- Ir4MgZnTi2 (space group I4/mmm): hybrid DFT (HSE06) density of states within about 0.2 eV of the Fermi level 0.061 states/eV per atom
- Hf2Ti2Al3 (space group P6/mmm), +3% strain along [1-100], no Poisson relaxation: hybrid DFT (HSE06) density of states within about 0.2 eV of the Fermi level 0.310 states/eV per atom
- In2Te (space group P6_3/mmc): DFT-PBEsol density of states within about 0.2 eV of the Fermi level 0.405 states/eV per atom
- BaIrO2 (space group Cmcm), under biaxial strain of +2% in the (010) plane, other dimensions fixed: hybrid DFT (HSE06) density of states within about 0.2 eV of the Fermi level 0.368 states/eV per atom, mean in-plane stress, positive in tension 3.746 GPa
- TiCr5Ga2 (space group P-4m2): DFT (LDA) density of states within about 0.2 eV of the Fermi level 0.799 states/eV per atom
- Ru3Co2 (space group I4/mmm), +1.2% uniaxial strain along [001]: DFT (r2SCAN) (remark: doubtful: it relaxed to a cell whose proportions differ from the given one's by over 8%) density of states within about 0.2 eV of the Fermi level 1.019 states/eV per atom, spin polarisation near the Fermi level -23.45 %, largest spin moment on one atom 2.047 μB, orbital moment of the most magnetic element 0.079 μB, energy relative to the unstrained cell 1.137 meV/atom, uniaxial stress, positive in tension 1.930 GPa
- Mg3Pd4Hg2 (space group P-3m1): vdW-DF-cx density of states within about 0.2 eV of the Fermi level 0.344 states/eV per atom
- RuPt3 (space group P4/nmm), at 5 GPa: DFT-PBEsol density of states within about 0.2 eV of the Fermi level 1.255 states/eV per atom
- WCo2Ni (space group P4/mmm): WC (remark: doubtful: the average over energy may be far from the value at the Fermi level itself, and can even change the other way) density of states within about 0.2 eV of the Fermi level 0.525 states/eV per atom
- cubic Laves phase TaCo2: DFT-PBEsol density of states within about 0.2 eV of the Fermi level 1.400 states/eV per atom, spin polarisation near the Fermi level -16.27 %, shear modulus (Hill average) 139.4 GPa, Young's modulus (Hill average) 357.1 GPa, elastic constant C11 427.6 GPa, elastic constant C12 193.5 GPa
- Fe4Rh (space group I4/m): MS2 density of states within about 0.2 eV of the Fermi level 0.734 states/eV per atom, spin polarisation near the Fermi level 20.03 %, largest spin moment on one atom 2.642 μB
- Ga5N4P (space group R3m): DFT (LDA) density of states within about 0.2 eV of the Fermi level 0.051 states/eV per atom
- AuPd3 (space group Cmmm): DFT-PBEsol density of states within about 0.2 eV of the Fermi level 1.491 states/eV per atom, mean Fermi velocity 2.757 10⁵ m/s
- Zn2OSe (space group P4/nmm): DFT (LDA) (remark: doubtful: the result may owe much to the strain of another method's geometry) density of states within about 0.2 eV of the Fermi level 0.052 states/eV per atom
- WPd2NiGe2 (space group P-4m2), at 6 GPa: DFT-PBEsol density of states within about 0.2 eV of the Fermi level 1.008 states/eV per atom
- CoNi2Zn (space group P4mm): MVS density of states within about 0.2 eV of the Fermi level 0.863 states/eV per atom, mean Fermi velocity 2.773 10⁵ m/s, spin polarisation near the Fermi level -67.60 %, largest spin moment on one atom 1.764 μB
- Y3PbC (space group Pm-3m), under biaxial strain of +1.6% in the (110) plane, other dimensions fixed: MS2 density of states within about 0.2 eV of the Fermi level 0.492 states/eV per atom
- In3Sb2As (space group I4/mmm): DFT-PBEsol density of states within about 0.2 eV of the Fermi level 0.547 states/eV per atom
- LaAuInGa2 (space group Imm2): DFT (r2SCAN) density of states within about 0.2 eV of the Fermi level 0.269 states/eV per atom
- La2Pd3CuIn4 (space group P-4m2): vdW-DF-cx density of states within about 0.2 eV of the Fermi level 0.693 states/eV per atom
- InSc2CSn (space group P4/mmm): hybrid DFT (HSE06) density of states within about 0.2 eV of the Fermi level 0.279 states/eV per atom
- ScBi2Te4 (space group R-3m): BEEF-vdW density of states within about 0.2 eV of the Fermi level 0.666 states/eV per atom
- La2PdAgO6 (space group R-3): DFT-PBEsol density of states within about 0.2 eV of the Fermi level 0.728 states/eV per atom
- Co3Si (space group P6_3/mmc), uniaxial [1-100] strain of +3%: DFT-PBEsol density of states within about 0.2 eV of the Fermi level 1.194 states/eV per atom, energy relative to the unstrained cell 10.21 meV/atom, uniaxial stress, positive in tension 10.37 GPa
- cubic LaTiO3: DFT (r2SCAN) density of states within about 0.2 eV of the Fermi level 0.407 states/eV per atom
- IrCo5Ag2 (space group Amm2), +1% strain along [001], no Poisson relaxation: HISS density of states within about 0.2 eV of the Fermi level 0.314 states/eV per atom, spin polarisation near the Fermi level -40.40 %, largest spin moment on one atom 2.104 μB
- LaCoGe (space group P4/nmm): DFT-PBEsol density of states within about 0.2 eV of the Fermi level 0.569 states/eV per atom, spin polarisation near the Fermi level 25.58 %, largest spin moment on one atom 0.475 μB, magnetocrystalline anisotropy (positive for an easy axis) -0.029 meV/atom, magnetocrystalline anisotropy per volume (positive for an easy axis) -0.235 MJ/m³, orbital moment of the most magnetic element 0.022 μB
- GePb2C2Sn (space group I-4m2): hybrid DFT (HSE06) density of states within about 0.2 eV of the Fermi level 0.353 states/eV per atom
- CoPtNi2Si4 (space group Pm), +2% strain along [100], no Poisson relaxation: DFT (r2SCAN) density of states within about 0.2 eV of the Fermi level 0.263 states/eV per atom, uniaxial stress, positive in tension 5.893 GPa
- MoRh3Al2 (space group P4/mmm): DFT (r2SCAN) (remark: doubtful: the average over energy may be far from the value at the Fermi level itself, and can even change the other way) density of states within about 0.2 eV of the Fermi level 0.348 states/eV per atom
- AuCuFe2O4 (space group P-6m2), +2.4% isotropic strain within the (0001) plane: DFT-PBEsol (remark: doubtful: it relaxed to a cell whose proportions differ from the given one's by over 8%) density of states within about 0.2 eV of the Fermi level 0.920 states/eV per atom, spin polarisation near the Fermi level -94.92 %, largest spin moment on one atom 0.977 μB, energy relative to the unstrained cell 8.362 meV/atom, mean in-plane stress, positive in tension 5.504 GPa
- Fe2Co2Si (space group R-3m): DFT-PBEsol density of states within about 0.2 eV of the Fermi level 0.699 states/eV per atom, spin polarisation near the Fermi level -27.22 %, largest spin moment on one atom 2.278 μB, magnetocrystalline anisotropy (positive for an easy axis) 0.059 meV/atom, magnetocrystalline anisotropy per volume (positive for an easy axis) 0.885 MJ/m³, orbital moment of the most magnetic element 0.047 μB